DFT results

When the etch step (*Si)2(*SiH)SiH + F2(g) → (*Si)2(*SiH)SiF + HF(g) (F2 replacing H) on Si(100)-(2×1) passivated with one H per dimer atom (two per dimer) (1.18 nm² cell) is calculated with ωB97M-V//r2SCAN+rVV10 with a CCSD(T) cluster correction (remark: r2SCAN+rVV10 missed its lab check on barriers; a lower path may exist; no saddle was found), the effective activation energy E_a,eff (largest uphill climb from any state to a later one, desorption included) is 0.36 eV.